W_Hf near the a-HfO2/a-SiO2 interface, 0.3 Å deep in the a-HfO2 layer measured from interface 2, bonded to 7 O; HSE06 hybrid DFT (remark: one site in one model; this method missed its lab check); isotropic W-183 hyperfine coupling constant of the atom with the largest spin density, charge state -2 -8.3 MHz
α-cristobalite SiO2(101) slab with 4.9 single Si–OH groups per square nanometer of surface, reaction O-SiH2(NHtBu)* + MeOH → O-SiH2(OMe)* + tBuNH2 (co-reactant's ligand exchange; following O-H* + SiH2(NHtBu)2 → O-SiH2(NHtBu)* + tBuNH2; the grafted Si is bonded to one O of the surface), simulation box cross-sectional area: 1.63 nm2; r2SCAN+rVV10 (remark: the saddle covers only part of the step); TS bond length of the new Si-O bond 2.16 Å; TS bond length of the new H-O bond 1.30 Å; TS bond length of the new H-N bond 1.05 Å; interatomic O-H distance at the TS for the shorter of two bonds that break 1.11 Å; interatomic O-H distance at the TS for the longer of two bonds that break 1.73 Å; TS bond length of the scissile Si-N bond 1.86 Å
CH3CH2I* → C2H5* + I* on Rh(111) already carrying 3.0 × 10¹⁴ CH2CHCH2/cm², slab area 1.01 × 10⁻¹⁴ cm² per cell; rev-vdW-DF2 (remark: not checked against measurements); reaction energy for separately adsorbed reactants and products -1.36 eV
gaseous Ni(OMe)2, name: dimethoxonickel; G0W0@ωB97X-D3(BJ)//ωB97X-D3(BJ) (remark: not checked against measurements); binding energy of occupied level 7 counted down from the HOMO, degenerate levels counted once 10.6 eV; binding energy of occupied level 8 counted down from the HOMO, degenerate levels counted once 10.8 eV; binding energy of occupied level 9 counted down from the HOMO, degenerate levels counted once 11.0 eV; binding energy of occupied level 10 counted down from the HOMO, degenerate levels counted once 11.3 eV; binding energy of occupied level 11 counted down from the HOMO, degenerate levels counted once 12.0 eV; binding energy of occupied level 12 counted down from the HOMO, degenerate levels counted once 13.8 eV